Simulation summary

| formula | space group | method | Reuss bulk modulus at 300 K by r2SCAN [GPa] |
|---|---|---|---|
| Ta5W4 | I4/mmm | r2SCAN, Reuss's bound at 300 K | 242.7 |